Simulation summary

| formula | system | method | remark | result |
|---|---|---|---|---|
| the aqueous reaction NH2OH + Si(OH)(NH2)2(NHSiH3) → Si(OH)(NH2)2(ONH2) + SiH3(NH2) | undissociated molecules at 1 mol/L in pure water, no explicit solvent | DLPNO-CCSD(T)/CBS//B3LYP-D4 plus ωB97M-V/SMD solvation | checked against only a few measurements | G(products) − G(reactants) at 25 °C -25.5 kJ/mol |
| aq. reaction producing Si(OH)₃(SiH₃) + H₂ from H₂O + SiH(OH)₂(SiH₃) | in pure water, 1 M undissociated molecules, continuum solvation only | r²SCAN-D4/SMD//B3LYP-D4 | checked against only a few measurements | G(products) − G(reactants) at 25 °C -98.3 kJ/mol |
| aqueous reaction HF + H16Si10 (SMILES [SiH2]1[SiH]2[SiH2][SiH]3[SiH2][SiH]1[SiH2][SiH]([SiH2]2)[SiH2]3) → H17FSi10 (SMILES F[SiH2][SiH]1[SiH2][SiH]2[SiH2][SiH2][SiH2][SiH]([SiH2]1)[SiH2]2) | in pure water, 1 M undissociated molecules, continuum solvation only | DLPNO-CCSD(T)/CBS//B3LYP-D4 plus ωB97M-V/SMD solvation | checked against only a few measurements; the continuum hydrates HF too weakly | G(products) − G(reactants) at 25 °C -54.3 kJ/mol |
| aqueous-phase reaction between HCl and Zr(OH)₃(OHf(OH)₃) producing HfCl(OH)₃ and Zr(OH)₄ | in pure water, 1 M undissociated molecules, continuum solvation only | DLPNO-CCSD(T)/CBS//B3LYP-D4 plus ωB97M-V/SMD solvation | checked against only a few measurements | G(products) − G(reactants) at 25 °C -29.5 kJ/mol |
| the aqueous reaction SiF2(GeH3)2 + H2O → SiF2(OH)(GeH3) + GeH4 | undissociated molecules at 1 mol/L in pure water, no explicit solvent | DLPNO-CCSD(T)/CBS//B3LYP-D4 plus ωB97M-V/SMD solvation | checked against only a few measurements | G(products) − G(reactants) at 25 °C -110.0 kJ/mol |
| aq. reaction producing Ge(OH)(SiH₃)₃ + SiH₄ from H₂O + Ge(SiH₃)₄ | in pure water, 1 M undissociated molecules, continuum solvation only | LC-ωPBE-D3(BJ)/SMD//B3LYP-D4 | checked against only a few measurements | G(products) − G(reactants) at 25 °C 28.1 kJ/mol |
| aqueous-phase reaction between HCl and Ti(OH)₃(OTiF(OH)₂) producing TiFCl(OH)₂ and Ti(OH)₄ | in pure water, 1 M undissociated molecules, continuum solvation only | ωB97M-V/C-PCM//B3LYP-D4 | checked against only a few measurements | G(products) − G(reactants) at 25 °C -13.6 kJ/mol |
| the aqueous reaction HF + H4O4Si2 (SMILES O[Si]1(O)O[SiH2]O1) → SiF(OH)2(OSiH2OH) | undissociated molecules at 1 mol/L in pure water, no explicit solvent | PBE0-D3(BJ)/SMD//B3LYP-D4 | checked against only a few measurements; the continuum hydrates HF too weakly | G(products) − G(reactants) at 25 °C -114.9 kJ/mol |
| aq. reaction producing GeF₃(OOH) + Ge(OH)₄ from H₂O₂ + Ge(OH)₃(OGeF₃) | in pure water, 1 M undissociated molecules, continuum solvation only | r²SCAN-D4/SMD//B3LYP-D4 | checked against only a few measurements | G(products) − G(reactants) at 25 °C 19.9 kJ/mol |
| NH₃ + In(OH)₂(OIn(OH)₂(H₂O))(H₂O) → In(OH)₂(NH₂)(H₂O) + In(OH)₃(H₂O) in aqueous solution | in pure water, 1 M undissociated molecules, continuum solvation only | r²SCAN-D4/SMD//B3LYP-D4 | checked against only a few measurements | G(products) − G(reactants) at 25 °C 3.2 kJ/mol |
| aq. reaction producing GeF₄ + SnH₄ from HF + GeF₃(SnH₃) | in pure water, 1 M undissociated molecules, continuum solvation only | ωB97M-V/SMD//B3LYP-D4 | checked against only a few measurements; the continuum hydrates HF too weakly | G(products) − G(reactants) at 25 °C 54.8 kJ/mol; electronic energy change of the reaction 65.4 kJ/mol |
| aq. reaction producing SiH₃(NH₂) + Si(OH)₃(OOH) from H₂O₂ + Si(OH)₃(NHSiH₃) | in pure water, 1 M undissociated molecules, continuum solvation only | PBE0-D3(BJ)/SMD//B3LYP-D4 | checked against only a few measurements | G(products) − G(reactants) at 25 °C -10.0 kJ/mol |
| formation of Si(CH₃)(OSiH₃)₂(OS(O)₂(OH)) and SiH₃(OH) from Si(CH₃)(OSiH₃)₃ and H₂SO₄ in water | in pure water, 1 M undissociated molecules, continuum solvation only | LC-ωPBE-D3(BJ)/SMD//B3LYP-D4 | checked against only a few measurements | G(products) − G(reactants) at 25 °C 14.2 kJ/mol |
| aq. reaction producing NH₂Br + InBr(OH)₂(H₂O) from Br₂ + In(OH)₂(NH₂)(H₂O) | in pure water, 1 M undissociated molecules, continuum solvation only | r²SCAN-D4/SMD//B3LYP-D4 | checked against only a few measurements | G(products) − G(reactants) at 25 °C -24.8 kJ/mol |
| formation of Si(NH₂)₃(OC(O)(CH₃)) and NH₃ from CH₃COOH and Si(NH₂)₄ in water | in pure water, 1 M undissociated molecules, continuum solvation only | ωB97M-V/SMD//B3LYP-D4 | checked against only a few measurements | G(products) − G(reactants) at 25 °C -38.4 kJ/mol; electronic energy change of the reaction -38.3 kJ/mol |
| the aqueous reaction HF + SiH3(GeH3) → GeH2F(SiH3) + H2 | undissociated molecules at 1 mol/L in pure water, no explicit solvent | r²SCAN-D4/SMD//B3LYP-D4 | checked against only a few measurements; the continuum hydrates HF too weakly | G(products) − G(reactants) at 25 °C -29.1 kJ/mol |
| the aqueous reaction H2O + SiH(SiH3)3 → Si(OH)(SiH3)3 + H2 | undissociated molecules at 1 mol/L in pure water, no explicit solvent | LC-ωPBE-D3(BJ)/SMD//B3LYP-D4 | checked against only a few measurements | G(products) − G(reactants) at 25 °C -30.3 kJ/mol |
| aqueous reaction Si(OH)2(OSiH3)(CH=CH2) + H3PO4 → Si(OH)2(CH=CH2)(OP(O)(OH)2) + SiH3(OH) | in pure water, 1 M undissociated molecules, continuum solvation only | ωB97M-V/C-PCM//B3LYP-D4 | checked against only a few measurements | G(products) − G(reactants) at 25 °C 8.5 kJ/mol |
| aqueous-phase reaction of As(OH)₂(OAs(OH)₂) with H₂O to give two molecules of As(OH)₃ | in pure water, 1 M undissociated molecules, continuum solvation only | ωB97M-V/SMD//B3LYP-D4 | checked against only a few measurements | G(products) − G(reactants) at 25 °C -12.7 kJ/mol; electronic energy change of the reaction 17.9 kJ/mol |
| aq. reaction producing ZrF₃Cl + Zr(OH)₃(NH₂) from HCl + Zr(OH)₃(NHZrF₃) | in pure water, 1 M undissociated molecules, continuum solvation only | DLPNO-CCSD(T)/CBS//B3LYP-D4 plus ωB97M-V/SMD solvation | checked against only a few measurements | G(products) − G(reactants) at 25 °C -94.5 kJ/mol |
| the aqueous reaction SiF(GeH3)3 + H2O → SiF(OH)(GeH3)2 + GeH4 | undissociated molecules at 1 mol/L in pure water, no explicit solvent | LC-ωPBE-D3(BJ)/SMD//B3LYP-D4 | checked against only a few measurements | G(products) − G(reactants) at 25 °C -78.8 kJ/mol |
| aqueous-phase reaction between H₂O and SiF₃(OP(O)(OH)₂) producing H₃PO₄ and SiF₃(OH) | in pure water, 1 M undissociated molecules, continuum solvation only | ωB97M-V/C-PCM//B3LYP-D4 | checked against only a few measurements | G(products) − G(reactants) at 25 °C -25.2 kJ/mol |
| aq. reaction producing SiF(OH)₂(NH₂) + SiH₃(OH) from HF + Si(OH)₂(NH₂)(OSiH₃) | in pure water, 1 M undissociated molecules, continuum solvation only | DLPNO-CCSD(T)/CBS//B3LYP-D4 plus ωB97M-V/SMD solvation | checked against only a few measurements; the continuum hydrates HF too weakly | G(products) − G(reactants) at 25 °C -31.0 kJ/mol |
| aq. reaction producing SiF₃(OSnH₃) + H₂O from SiF₃(SnH₃) + H₂O₂ | in pure water, 1 M undissociated molecules, continuum solvation only | ωB97M-V/SMD//B3LYP-D4 | checked against only a few measurements | G(products) − G(reactants) at 25 °C -472.6 kJ/mol; electronic energy change of the reaction -487.7 kJ/mol |